SiOC(CH3)(CHC(CH3)(O)) adsorbed on Ru(0001) was studied in rev-vdW-DF2 (remark: some starts fell apart, so it may be short-lived), where its q_Bader(ads) equals -0.16 e, its work function shift on adsorption at 1 adsorbate per 1.02 nm² equals -0.64 eV and its ω_max of the adsorbate (harmonic) equals 3018 1/cm.
Within rev-vdW-DF2, N2 adsorbed on Mo(110) precovered with 16.9 Si per nm² (1.12 nm² cell) is found to have a q_Bader(ads) of -0.03 e, a work function shift upon adsorption of 0.00 eV and an ω_max of the adsorbate (harmonic) of 2340 1/cm.